Formula, Space group, Case, Theory, Remark, Result
Rh3NiAl4, "P4/mmm, tetragonal", "Al(Ni)^{0}, cell size N_atoms = 32", BEEF-vdW, -, D(E) averaged from about 0.4 eV below to about 0.4 eV above EF 0.349 states/eV per atom
LaSc2O4, "Fd-3m, cubic", "V(Sc)^{0}, cell size N_atoms = 56", r²SCAN, -, D(E) averaged from about 0.4 eV below to about 0.4 eV above EF 0.320 states/eV per atom
orthorhombic tungsten diphosphide, -, "Fe(W), 1 of 12 replaced", HSE, -, D(E) averaged from about 0.4 eV below to about 0.4 eV above EF 0.135 states/eV per atom; spin polarization P close to the Fermi level 2.07 %; net μ_spin per cell 2.106 Bohr magnetons; maximum local spin moment 2.754 Bohr magnetons
Ni3AuC, "R-3m, rhombohedral", -, r²SCAN, -, D(E) averaged from about 0.4 eV below to about 0.4 eV above EF 0.856 states/eV per atom; spin polarization P close to the Fermi level -15.91 %; maximum local spin moment 0.286 Bohr magnetons
SrMg5Zn2, Immm, -, v2-sregTM, -, D(E) averaged from about 0.4 eV below to about 0.4 eV above EF 0.479 states/eV per atom
Ba2NiP, R3m, "La substituting for Ba (site 2 of 2), 1 in 14", r²SCAN, -, D(E) averaged from about 0.4 eV below to about 0.4 eV above EF 0.611 states/eV per atom
AgTaS3, "Cmcm, orthorhombic", "Au(Ag), 1 of 6 replaced", HSE12s, "doubtful: the average over energy may be far from the value at the Fermi level itself, and can even change the other way", D(E) averaged from about 0.4 eV below to about 0.4 eV above EF 0.011 states/eV per atom
Ga6N2PAs3, "P1, triclinic", -, HSE, -, D(E) averaged from about 0.4 eV below to about 0.4 eV above EF 0.032 states/eV per atom